Computed values

With GGA-PBE, we obtain for the HgSSeZn (11-20) surface (R3m) (8.3 Å slab) an EA of 4.56 eV.
Calculations on a thin film exposing the (110) face of AsIn (ca. 13 Å thick, outermost arsenic exchanged for antimony) with GGA-PBE yield an EA of 4.25 eV.
Calculations on the (11-20) surface of CuPt-ordered In2PAs (R3m) (8.5 Å film) with PBE+D3(BJ) yield an EA of 3.75 eV.
With PBE+D3(BJ), we obtain for the AlAsGa4P4 (100) surface (Imm2) (7.8 Å slab) an EA of 4.22 eV.
With GGA-PBE, we obtain for a neutral hydrogen vacancy (V_H) in a sheet of H2O2Zn (calculated in a cell of 35 atoms) (remark: doubtful) an EA of 3.70 eV.
Calculations on the GaIn4P5 (11-20) surface (R3m) (8.3 Å slab) with PBE+D3(BJ) yield an EA of 4.06 eV.
With GGA-PBEsol, we obtain for a two-dimensional crystal of Al2STe (remark: doubtful) an EA of 3.88 eV.
Calculations on the GeSi3 (11-20) surface (R3m) (d_slab = 5.8 Å, hydrogen termination) with GGA-PBE yield an EA of 3.19 eV.
With optB88-vdW, we obtain for the InN4Sc3 (010) surface (C2/m) (8.1 Å slab) an EA of 3.34 eV.
Calculations on the (110) surface of Pb2SeTe (P4mm) (12.7 Å film) with HSE06@PBE yield an EA of 3.56 eV.
Calculations on the AsIn5P2Sb2 (010) surface (Cm) (8.7 Å slab) with r²SCAN yield an EA of 3.81 eV.
With vdW-DF-C09, we obtain for the CuPt-ordered AsIn2Sb (11-20) surface (R3m) (4.4 Å slab) an EA of 3.47 eV.